r²SCAN gives the (100) surface of TaZn8 (I4/mmm) (16.3 Å film) a DOS within ~0.2 eV of E_F of 0.350 states/eV per atom.
mBEEF predicts that iridium replacing cobalt (Ir_Co) in Al1 Co1 Ru1 Ta1 (F4̄3m) (site fraction 1/8) has a DOS within ~0.4 eV of E_F of 0.315 states/eV per atom, a spin polarisation near the Fermi level of 96.51 %, a M_tot per cell of 7.994 μB and a largest local magnetic moment (spin contribution) of 1.468 μB.
LAK gives a neutral lead-on-sulfur antisite defect (Pb_S) in Mg1 Pb1 S1 Se1 (P2/m) (supercell of 32 atoms) a M_tot per cell of 2 μB and a largest local magnetic moment (spin contribution) of 0.874 μB.
HISS+SOC gives the (010) surface of YS2 (C2/m) (8.5 Å film) an electron affinity of 2.6 eV.
PBEsol predicts that the (100) surface of HfAuN (Pmmn) (9.2 Å film) has a DOS within ~0.2 eV of E_F of 0.215 states/eV per atom.
rVV10 predicts that Hf4 Se10 Sn1 (C2/m) has a DOS within ~0.4 eV of E_F of 0.150 states/eV per atom.
HSE06 predicts that In5 Sn1 Y2 (Pbam) has a DOS within ~0.4 eV of E_F of 0.373 states/eV per atom.
optB88-vdW predicts that a neutral vacancy on the aluminum sublattice (V_Al) in Al1 Ba2 Te4 (P2₁/m) (supercell of 28 atoms) (remark: doubtful) has a DOS within ~0.4 eV of E_F of 0.724 states/eV per atom.
r2SCAN+SOC predicts that the (101̄1) facet of Cd2 Th1 (P6/mmm) (13.3 Å thin film) has an E_surf of 1.0 J/m^2.
HSE06 predicts that the (100) surface of TiPd3 (I4/mmm) (3.9 Å film) has a DOS within ~0.2 eV of E_F of 0.550 states/eV per atom.
PET-MAD-S 1.6 (machine-learned potential) gives Cd3 S2 Se3 Zn2 (R3m) an E_f of -0.8 eV per atom.
r²SCAN predicts that chlorine replacing boron (Cl_B) in B1 Pt2 Sr1 (P3₂12) (site fraction 1/9) (remark: doubtful: the result may have an error that comes from the set-up or the analysis) has a ⟨d_NN⟩ (dopant site, 4-fold coordination) of 2.624 Å.
LDA+U predicts that niobium replacing indium (Nb_In) in 3R-CuInO₂ (with 25% niobium) (remark: doubtful: the moment doesn't fit the electron count, so bands are partly filled on this k-mesh) has a calculated largest spacing between adjacent energy levels near the Fermi level of 0.993 eV and a calculated HOMO-LUMO gap of 0.000 eV.
r²SCAN predicts that Mo5 Ta1 (C2/m) has an incompressibility of 263 GPa.
r²SCAN gives the (110) facet of Co1 Fe2 Pd3 (P4/mmm) (11.2 Å thin film) an E_surf of 1.9 J/m^2.
PBEsol+DMFT predicts that Ni3 Pt1 (P6₃/mmc) has a largest local d moment surviving at long times in the paramagnet of 0.360 μB, a maximum short-time (τ = 0) d-shell moment of 1.060 μB and a quasiparticle mass enhancement 1/Z of 2.093.
rev-vdW-DF2 gives Mg1 Pd1 Pt1 Ti1 (F4̄3m) a DOS within ~0.4 eV of E_F of 0.808 states/eV per atom.
PBEsol gives Zn substituting for Cu in CaY2Cu (P4/mmm) (1 in 8) a DOS within ~0.4 eV of E_F of 1.248 states/eV per atom.
MACE-MPA-0 (machine-learned potential) predicts that S4 V3 (C2/m) has an E_f of -1.0 eV per atom.
PET-OMat-S (machine-learned potential) gives the (100) facet of Ba1 Ca4 Te5 (C2/m) (13.1 Å thin film) an E_surf of 0.6 J/m^2.
MS0 predicts that Co4 Cu1 Ni6 Ru1 (I4/mmm) has a net magnetization of 1.1 μ_B/atom.
HISS predicts that Hf8 Sn1 (I4/mmm) has a DOS within ~0.2 eV of E_F of 0.565 states/eV per atom.
HSE06 predicts that the (001) surface of PbF3 (Fm-3m) (4.5 Å film) has a calculated E_gap of 4.5 eV.
Stillinger-Weber (force field) predicts that Cd3 Hg2 Se1 Te4 (Imm2) has a modulus of rigidity (Hill average) of 18.72 GPa, a Young's modulus (Voigt–Reuss–Hill average) of 49.21 GPa, a ν_VRH of 0.315, an isotropic aggregate V_P of 3.201 km s⁻¹, a v_t (polycrystal) of 1.664 km s⁻¹ and a Debye temperature Θ_D from the average sound velocity of 173.5 K.